Crystal  Symmetry  Method  Calculated min. direct gap [eV]  Density ρ [g/cc]
MgV2O6  C2/m  PBE0  5.24  3.10